DFT results

Cu3Al2GaS6 [C2/m]
functional: DFT (PBEsol)
direction-averaged optical dielectric constant: 7.704
directionally averaged long-wavelength refractive index: 2.776

Ba6Bi2SbBr3 [C2/m]
functional: DFT (PBEsol)
remark: doubtful
direction-averaged optical dielectric constant: 7.852
directionally averaged long-wavelength refractive index: 2.802

CdSiBr6 [R-3]
functional: SG4
remark: doubtful
direction-averaged optical dielectric constant: 5.446
directionally averaged long-wavelength refractive index: 2.334

Li2SnN2 [P-3m1]
functional: DFT (r2SCAN)
direction-averaged optical dielectric constant: 5.720
directionally averaged long-wavelength refractive index: 2.392
optical anisotropy Δn (ne − no): -0.301

Ti3Si4C7 [R3m], biaxial ε∥ = +1%, (10-10) plane
functional: DFT (PBEsol)
remark: doubtful
direction-averaged optical dielectric constant: 12.86
directionally averaged long-wavelength refractive index: 3.586

ordered MgSe0.75Te0.25 [Cm], [010] axis strained uniaxially by +0.5%
functional: PBEsol+D3(BJ)-ATM
direction-averaged optical dielectric constant: 5.027
directionally averaged long-wavelength refractive index: 2.242

AgBS2 [C2/c]
functional: DFT (r2SCAN)
direction-averaged optical dielectric constant: 5.406
directionally averaged long-wavelength refractive index: 2.325

AlInWO6 [P312], (10-10) plane strained biaxially by +2%, remaining dimensions unchanged
functional: r2SCAN+D3(BJ)
direction-averaged optical dielectric constant: 5.341
directionally averaged long-wavelength refractive index: 2.311

YSbO3 [R3m]
functional: DFT (LDA)
direction-averaged optical dielectric constant: 3.966
directionally averaged long-wavelength refractive index: 1.991
optical anisotropy Δn (ne − no): -0.081

ordered SrSi0.5Ge0.5O3 [Fm-3m]
functional: DFT (LDA)
remark: doubtful
direction-averaged optical dielectric constant: 4.284
directionally averaged long-wavelength refractive index: 2.070

lanthanum sulfofluoride (LaSF) [P-6m2]
functional: DFT (r2SCAN)
direction-averaged optical dielectric constant: 5.237
directionally averaged long-wavelength refractive index: 2.288
optical anisotropy Δn (ne − no): 0.062
measured: LaSF (tetragonal, PbFCl type, P4/nmm): refractive index 2.06 (least principal value, immersion)

ordered AuAlSe1.5S0.5 [P1]
functional: DFT (PBEsol)
remark: doubtful
direction-averaged optical dielectric constant: 9.922
directionally averaged long-wavelength refractive index: 3.150